DFT results

With r2SCAN meta-GGA, we obtain for the (20-23) surface of hexagonal In2Ca (P63/mmc) an E_surf of 0.84 J m⁻².

With r2SCAN meta-GGA, we obtain for the (210) surface of AuCd3 (Pm-3m) an E_surf of 0.51 J m⁻².

Calculations on the (212) surface of orthorhombic In4RhCa (Pmma) with r2SCAN meta-GGA yield an E_surf of 0.92 J m⁻².

Calculations on the (110) surface of cubic AuMgSb (F-43m) with r2SCAN meta-GGA yield an E_surf of 0.68 J m⁻².

With r2SCAN meta-GGA, we obtain for the (100) surface of Y2Al2Ge3 (C2/m) an E_surf of 0.87 J m⁻².

With r2SCAN meta-GGA, we obtain for the (112) surface of orthorhombic AlNi2Y2 (Immm) (spin-paired calculation) an E_surf of 1.33 J m⁻².

Calculations on the (001) surface of orthorhombic CdCu2SiTe2Se2 (Fmm2) with r²SCAN+rVV10 (remark: may be polar) yield an E_surf of 0.96 J m⁻².

With r²SCAN+rVV10, we obtain for the (100) surface of orthorhombic trifluoromethyl iodide (CIF3) (Cmce) an E_surf of 0.08 J m⁻².

With r2SCAN meta-GGA, we obtain for the (201) surface of tetragonal AlZr4Ge (I422) an E_surf of 2.04 J m⁻².

Calculations on the (40-1) surface of monoclinic Bi3AsTe3S3 (Cm) with r²SCAN+rVV10 yield an E_surf of 0.33 J m⁻².

Calculations on the (102) surface of InGaBi2 (I-42d) with r²SCAN+rVV10 yield an E_surf of 0.47 J m⁻².

Calculations on the (11-21) surface of hexagonal Rh6PrGe4 (P-6m2) with r2SCAN meta-GGA yield an E_surf of 1.75 J m⁻².

Calculations on the (10-11) surface of rhombohedral Ga2V5C3 (R-3m) with r2SCAN meta-GGA yield an E_surf of 2.32 J m⁻².

Calculations on the (010) surface of orthorhombic Zn2Pt3Li4 (Cccm) with r²SCAN+rVV10 yield an E_surf of 1.19 J m⁻².

With r²SCAN+rVV10, we obtain for the (210) surface of cubic In4SbTe3 (Pm-3m) an E_surf of 0.54 J m⁻².

With r2SCAN meta-GGA, we obtain for the (0001) surface of trigonal Nd2Pr3N4 (P-3m1) an E_surf of 0.79 J m⁻².

Calculations on the (20-1) surface of Ca2UO5 (P21/c) with r2SCAN meta-GGA yield an E_surf of 0.83 J m⁻².

With r2SCAN meta-GGA, we obtain for the (102) surface of tetragonal NaGeBO4 (I-4) (remark: may be polar) an E_surf of 1.38 J m⁻².

Calculations on the (110) surface of tetragonal lithium nickel vanadate (LiNiVO4) (P4122) with r²SCAN+U yield an E_surf of 0.90 J m⁻².

Calculations on the (101) surface of orthorhombic ZnCaSr (Pnma) with r2SCAN meta-GGA yield an E_surf of 0.48 J m⁻².

Calculations on the (001) surface of tetragonal HgCuAgSiTe4 (I-4) with r2SCAN meta-GGA (remark: may be polar) yield an E_surf of 0.34 J m⁻².

With r2SCAN meta-GGA, we obtain for the (21-32) surface of hexagonal Tl3HgEr5 (P63/mcm) an E_surf of 1.16 J m⁻².

Calculations on the (110) surface of tetragonal PtLaGe (I41md) with r2SCAN meta-GGA yield an E_surf of 1.07 J m⁻².

Calculations on the (10-1) surface of monoclinic Sc6Te2S (P21/c) with r2SCAN meta-GGA yield an E_surf of 1.03 J m⁻².

With r2SCAN meta-GGA, we obtain for the (02-21) surface of rhombohedral YLaO2 (R-3m) an E_surf of 0.78 J m⁻².

With r²SCAN+rVV10, we obtain for the (103) surface of tetragonal Bi2Sn2Cs (I4/mmm) an E_surf of 0.31 J m⁻².

With r2SCAN meta-GGA, we obtain for the (010) surface of orthorhombic ZnY3N (Pnma) an E_surf of 1.28 J m⁻².

Calculations on the (101) surface of monoclinic Pt5Fe2 (C2/c) with r2SCAN meta-GGA yield an E_surf of 1.82 J m⁻².

With r²SCAN+rVV10, we obtain for the (110) surface of antifluorite potassium monoxide an E_surf of 0.42 J m⁻².

With r2SCAN meta-GGA, we obtain for the (10-11) surface of trigonal AgTmTe2 (P-3m1) an E_surf of 0.31 J m⁻².

Calculations on the (101) surface of In2MoO6 (P42/mnm) with r²SCAN+rVV10 yield an E_surf of 1.09 J m⁻².

Calculations on the (111) surface of In4SeS5 (Pmmn) with r²SCAN+rVV10 yield an E_surf of 0.44 J m⁻².